Computed values

Task: estimate the HISS result for the (110) surface of Sc5Au4In (P4/mmm) (9.5 Å film).
Answer: theoretical band gap 0.00 eV

Q: What does r²SCAN+rVV10 give for the (100) surface of TiNbGe2Si2 (C2) (8.5 Å film)?
A: The theoretical band gap is 0.00 eV.

Q: What does rev-vdW-DF2 give for a (0001)-oriented Ir₂Pt surface (P3̄m1, No. 164) (6.7 Å thin film)?
A: The theoretical band gap is 0.00 eV.

Q: What does r2SCAN give for Bi₈O₈Te₃S (P4/mmm, No. 123) (remark: doubtful: the gap is so narrow that the bands may be crossed or inverted)?
A: The theoretical band gap is 0.06 eV.

Q: What does LDA give for a two-dimensional structure of Mn₂NiO₈ (P3̄, No. 147) (1-layer-thick film)?
A: The theoretical band gap is 0.28 eV.

Task: estimate the HSE06 result for a (101)-oriented Hf₅VRu₄ surface (P4/mmm, No. 123) (12.6 Å thin film) (remark: not the ground state; doubtful).
Answer: theoretical band gap 0.00 eV

Q: What does HISS give for LiYF₄ (I4₁/a, No. 88)?
A: The theoretical band gap is 11.47 eV.
Experimentally, it has a band gap of 10.0 eV (scheelite).

Q: What does r²SCAN-L give for Sr₂Ni₄MgZn₅ (Cmmm, No. 65)?
A: The theoretical band gap is 0.00 eV.